With DFT-LDA, we obtain for InGaP2 [P-4m2] (on the lattice of InGaAs2) a shear modulus (Hill average) of 37.81 GPa, a Young's modulus (Hill average) of 87.97 GPa, an elastic constant C11 of 98.23 GPa, an elastic constant C12 of 6.36 GPa and an elastic constant C13 of 25.00 GPa.

With DFT-LDA, we obtain for VRh<sub>2</sub>Sn [#139] a net moment of 0.31 μB per atom.

With WC, we obtain for Co2AgPd2Si5 [P4mm] a density of states within about 0.2 eV of the Fermi level of 0.511 states/eV per atom.

Calculations on MgInAlO<sub>4</sub> [#160] with PBE0 yield a theoretical band gap of 4.78 eV.

With vdW-DF2, we obtain for a freestanding sheet of MnLa<sub>2</sub>Se<sub>2</sub>Te<sub>2</sub> a mean electron mass of 0.94 electron masses.

Calculations on CsLaNF [#160] (-3% uniaxial strain along [11-20]) with PBE+D3(BJ) yield a volume of 22.3 Å³ per atom.

With GGA-PBE, we obtain for GaAl<sub>2</sub>Sb<sub>3</sub> [#44] (+1% uniaxial strain along [010]) a mean electron mass of 0.04 electron masses.

With HSE06@PBE, we obtain for NaLi<sub>7</sub>O<sub>4</sub> [#215] (+3% shear strain between [110] and [001]) a theoretical band gap of 6.03 eV.

With MACE-MPA-0+D3(BJ) (machine-learned potential), we obtain for K<sub>3</sub>Ca<sub>2</sub>SbO<sub>6</sub> [#70] (remark: without LO-TO splitting) a top optical phonon of 581 cm⁻¹.

Calculations on Sc5Al3N8 [R-3m] (-4.5% uniaxial strain along [1-100]) with SevenNet-l3i5+D3(BJ) (machine-learned potential) yield a volume of 9.8 Å³ per atom.

Calculations on Ta<sub>2</sub>W<sub>3</sub>NbC<sub>6</sub> [#8] with PET-OMat-S (machine-learned potential) yield a volume of 11.1 Å³ per atom.

Calculations on BaVF<sub>7</sub> [#11] with PBE+U yield a volume of 14.4 Å³ per atom.